DFT results

crystal & case & functional & remark & result \\
\hline
amorphous In-Ga-Zn oxide (In:Ga:Zn = 1:4:1) & Ga atom (bonded to 5 O; to 4 O without the defect; 3.88 Å from the defect) at an O vacancy holding two H (charge 0; as two H on metals; the missing O was bonded to 3 Ga; nearest metals Ga at 2.1 Å, Ga at 2.3 Å, Ga at 2.9 Å, Zn at 3.0 Å and Ga at 3.2 Å) & r²SCAN & such values missed their lab check; a learned potential made the glass; includes a lasting rearrangement of the glass & ⁷¹Ga quadrupole coupling constant (C_Q) -17.2 MHz; asymmetry parameter of the nuclear quadrupole interaction 0.19 \\
a-In-Ga-O (cation ratio In:Ga = 1:5) & Ga atom (bonded to 4 O at 1.79 to 1.91 Å) (the higher in coupling of 2 such), defect-free, quenched sample 3 & HSE06 on r2SCAN geometries & such values missed their lab check; a learned potential made the glass & ⁷¹Ga quadrupole coupling constant (C_Q) 18.7 MHz \\